r2SCAN+D3(BJ) gives Nb2Pd3Pt3 [Pmmm] (superlattice period 1 + 1) a D(E) averaged from about 0.4 eV below to about 0.4 eV above EF of 0.468 states/eV per atom. r2SCAN+D3(BJ) predicts that AgTi4 [I4/mmm] has a D(E) averaged from about 0.4 eV below to about 0.4 eV above EF of 1.087 states/eV per atom. DFT-LDA predicts that SrIrO3 [Cmcm] has a D(E) averaged from about 0.4 eV below to about 0.4 eV above EF of 0.516 states/eV per atom and a largest atomic spin magnetic moment of 0.000 Bohr magnetons. DFT (PBEsol) predicts that Sc2RuCu [Fm-3m] has a D(E) averaged from about 0.4 eV below to about 0.4 eV above EF of 0.534 states/eV per atom. WC gives Ga2La2N2PdPt [P-4m2] (superlattice period 1 + 1) a D(E) averaged from about 0.4 eV below to about 0.4 eV above EF of 0.336 states/eV per atom. DFT (PBEsol) gives Nb2NiRu [Pmma] (superlattice period 2 + 2) a D(E) averaged from about 0.4 eV below to about 0.4 eV above EF of 0.957 states/eV per atom. DFT-LDA predicts that NbSTa [P2_1/m] (superlattice period 2 + 2) has a D(E) averaged from about 0.4 eV below to about 0.4 eV above EF of 0.566 states/eV per atom. DFT (PBEsol) gives AlHfInTi [P4mm] a D(E) averaged from about 0.4 eV below to about 0.4 eV above EF of 0.768 states/eV per atom. MS-B86bl gives TaTi [Pm-3m] (superlattice period 1 + 1) a D(E) averaged from about 0.4 eV below to about 0.4 eV above EF of 1.770 states/eV per atom. r2SCAN meta-GGA gives Pd3Sn [Pmmn] a D(E) averaged from about 0.4 eV below to about 0.4 eV above EF of 0.384 states/eV per atom. r2SCAN meta-GGA gives FeGaMnNi4Si [P4/mmm] (superlattice period 3 + 3) (remark: doubtful: it relaxed to a cell whose proportions differ from the given one's by over 8%) a D(E) averaged from about 0.4 eV below to about 0.4 eV above EF of 0.584 states/eV per atom, a spin polarisation of the electronic states near the Fermi level of -38.31 % and a largest atomic spin magnetic moment of 3.785 Bohr magnetons. DFT-LDA predicts that CoFe2Ni [Pmmm] has a D(E) averaged from about 0.4 eV below to about 0.4 eV above EF of 1.478 states/eV per atom, a spin polarisation of the electronic states near the Fermi level of 22.39 % and a largest atomic spin magnetic moment of 1.861 Bohr magnetons. DFT-LDA predicts that Pd2S [P6_3/mmc] has a D(E) averaged from about 0.4 eV below to about 0.4 eV above EF of 0.538 states/eV per atom. DFT (PBEsol) gives Fe3Hf4Ir [P4/mmm] a D(E) averaged from about 0.4 eV below to about 0.4 eV above EF of 0.627 states/eV per atom, a spin polarisation of the electronic states near the Fermi level of 32.32 %, a largest atomic spin magnetic moment of 0.552 Bohr magnetons, a MCA energy (positive for easy-axis anisotropy) of -0.001 meV per atom, a Ku of -0.013 MJ/m³ and an orbital moment m_orb of the most strongly magnetic element of 0.013 Bohr magnetons. DFT (PBEsol) predicts that Pt2Mo-type Ni2V [Immm] has a D(E) averaged from about 0.4 eV below to about 0.4 eV above EF of 0.856 states/eV per atom, a G_Hill of 98.98 GPa, a Young's modulus E in the Hill approximation of 260.7 GPa, a polycrystalline Poisson's ratio ν (Hill average) of 0.317, a speed of sound (longitudinal, polycrystalline) of 6.602 km s⁻¹ and a S-wave velocity of the polycrystalline material of 3.417 km s⁻¹. DFT (PBEsol) gives CdInZr6 [F4_132] (superlattice period 2 + 2) (remark: doubtful: the average over energy may be far from the value at the Fermi level itself, and can even change the other way) a D(E) averaged from about 0.4 eV below to about 0.4 eV above EF of 0.956 states/eV per atom. DFT (PBEsol) predicts that GaTa3 [Cmcm] has a D(E) averaged from about 0.4 eV below to about 0.4 eV above EF of 0.574 states/eV per atom. r2SCAN meta-GGA gives delta-Al3Pd2 a D(E) averaged from about 0.4 eV below to about 0.4 eV above EF of 0.219 states/eV per atom. DFT-LDA predicts that CoIrTi8 [P4/m] (superlattice period 1 + 1) has a D(E) averaged from about 0.4 eV below to about 0.4 eV above EF of 1.294 states/eV per atom. WC gives Ba4PPb [P4/mmm] a D(E) averaged from about 0.4 eV below to about 0.4 eV above EF of 0.616 states/eV per atom. WC predicts that AgLi4 [I4/m] has a D(E) averaged from about 0.4 eV below to about 0.4 eV above EF of 0.370 states/eV per atom. DFT (PBEsol) predicts that InMg2Nb2Ti [Cm] (superlattice period 2 + 2) has a D(E) averaged from about 0.4 eV below to about 0.4 eV above EF of 0.834 states/eV per atom. DFT (PBEsol) predicts that Ge2Ni [Fm-3m] has a D(E) averaged from about 0.4 eV below to about 0.4 eV above EF of 0.371 states/eV per atom, a G_Hill of 35.02 GPa, a Young's modulus E in the Hill approximation of 96.04 GPa, a single-crystal elastic constant C11 of 168.0 GPa, a single-crystal elastic constant C12 of 102.3 GPa and a single-crystal elastic constant C44 of 36.57 GPa. DFT (PBEsol) predicts that LaNNiSi [P4/nmm] has a D(E) averaged from about 0.4 eV below to about 0.4 eV above EF of 0.456 states/eV per atom.